Calculated properties

HSE06 on r²SCAN geometries predicts that an H atom (neighbours Zn at 1.65 Å (which has 3 O), Zn at 1.82 Å (3 O); nearest O at 2.68 and 2.74 Å) at an O vacancy holding one H (charge 0; as H on metal; the missing O was bonded to 1 In and 3 Zn; nearest metals Zn at 1.7 Å, Zn at 1.9 Å, Zn at 2.6 Å, In at 2.7 Å and Ga at 3.2 Å) in amorphous InGaZnO4 (remark: not checked against measurements; a learned potential made the glass; this form is never the stable one in HSE06) has a one-third of the trace of the ¹H hyperfine tensor of 3.6 MHz, a principal value of A(¹H) with the smallest magnitude of 2.5 MHz, an intermediate-magnitude principal value of the ¹H hyperfine tensor of 2.8 MHz and a principal hyperfine parameter Aii of ¹H (largest in magnitude) of 5.6 MHz.
r²SCAN+rVV10 predicts that GaMe3 adsorbed on amorphous HfO2 with 6.7 OH per nm² (coverage 0.84 per nm², intact) (remark: one small patch, and a learned potential made the glass) has an adsorption-induced deformation energy of the surface of 0.26 eV, an adsorbate preparation energy of 0.28 eV, an interaction energy of the deformed adsorbate and surface of -1.71 eV and an Ec^nl contribution to E_ads of -0.34 eV.
HSE06-D3(BJ)//r²SCAN+rVV10 gives the reaction Mo(NtBu)2(NMe2)* + H2 → MoH(NtBu)(NHtBu)(NMe2)* on methylated amorphous SiO2 (a model of SiOCH), with 2.8 Si-CH3 and 1.4 OH per nm², carrying the product of O-H* + Mo(NtBu)2(NMe2)2 → O-Mo(NtBu)2(NMe2)* + HNMe2 (1.45 nm² cell) (remark: not checked against measurements; one patch of a glass that a learned potential made; the reference surface relaxed to a lower form; the slab may have a lower form) a transition-state energy relative to the adsorbed state of 1.54 eV, an energy of the transition state with respect to the separated reactants of 1.46 eV and an E(adsorbed products) − E(separated reactants) of -0.16 eV.
RPBE//rev-vdW-DF2 predicts that the reaction HCl* → Cl* + H* on Mo(110) precovered with 10.7 O per nm² (1.12 nm² cell) (remark: not checked against measurements; an adsorbed state may be short-lived; the layer rearranges into a lower form than its reference; the layer has a lower arrangement that the search missed) has a ΔE_rxn (species adsorbed separately) of -1.38 eV.